LiMg2GaTe4 (I-42m) by r2SCAN+rVV10 -> shear modulus 13 GPa, Young's modulus 36 GPa
A15 Mo3Sn(310) surface (Pm-3n) by PBEsol -> work function 4.35 eV
Gd7TiTa8O32 (C2) by r2SCAN -> volume 12.5 Å³/atom
Ge2Sb2Te3 (R-3m) by r2SCAN+rVV10 -> formation energy 0.00 eV/atom
Hf4ZnGa11 (P4mm), (112) surface by r2SCAN -> surface energy 1.36 J/m2
K3VO4 (potassium orthovanadate) (Pnma) by r2SCAN -> formation energy -2.37 eV/atom
MgWN2 (P63/mmc) by r2SCAN -> volume 9.7 Å³/atom
Nb2O5 (niobium(V) oxide) (I4mm) by r2SCAN -> net magnetic moment 0.00 μB/atom
Be2Ga2Al4O11 (C2/c) by r2SCAN -> density 4.35 g/cm³, energy above competing phases 93 meV/atom, cohesive energy 5.94 eV/atom
delafossite LuAgO2 (R-3m) by r2SCAN -> density 8.38 g/cm³, energy above competing phases -4 meV/atom, cohesive energy 5.69 eV/atom
NaNdMnWO6 (Pc) by HSE06 (remark: 4f levels left out) -> calculated band gap 3.21 eV
Zr8C5 (R-3m) by r2SCAN -> volume 16.1 Å³/atom
BaNb2O4 (Cmm2) by r2SCANh -> volume 14.2 Å³/atom
PtGe2Te2I4 (P-3m1) by rev-vdW-DF2 -> volume 32.2 Å³/atom
Cu3SbTe (P4/nmm) by r2SCAN -> calculated band gap 0.00 eV
NaCa15Y31GeO64 (R3m) by r2SCAN -> formation energy -3.56 eV/atom
Zr2N2Se (P-3m1) by the study of doping limits (r2SCAN, against HSE06's band edges) -> p-type doping limit above the valence-band top 0.00 eV, n-type doping limit below the conduction-band bottom -1.37 eV
BeCN2 (Pbcm) by r2SCAN -> formation energy -0.52 eV/atom
Cs2AuH2(100) surface (Cmce) by r2SCAN+rVV10 -> surface energy 0.12 J/m2
RaAcS2(105) surface (I41/amd) by r2SCAN -> surface energy 0.66 J/m2
Sc3BO6 (Pnma) by HSE06 -> calculated least direct gap 6.30 eV
CrNbO4 (chromium niobate) (I41md) by r2SCAN -> net magnetic moment 0.00 μB/atom
Ca2TbAu2As2(0001) surface (R-3m) by r2SCAN -> work function 5.31 eV
Y2Hf3(100) surface (Pbcm) by r2SCAN -> surface energy 0.79 J/m2